First-principles data

ZrNiCuSi2 (space group I-4m2) by SevenNet-l3i5 (machine-learned potential) => c44 59.40 GPa, Poisson's ratio (Hill) 0.350, v_L (polycrystal) 6.064 km s⁻¹, v_t (polycrystal) 2.916 km s⁻¹, Debye temperature from elastic constants 403.5 K
Fr2MoOBr5 (space group I4mm, tetragonal), on the lattice of Fr2MoOCl5 by HSE (remark: without LO-TO splitting) => highest-frequency Γ mode without LO–TO splitting 1015 cm^-1
TiMo2Ru (space group I4/mmm, tetragonal) by GAM => formation energy -0.19 eV/atom
PbSnSSe (space group R3m, rhombohedral), at 1.5 GPa by CAM-B3LYP => calculated minimum direct band gap 3.010 eV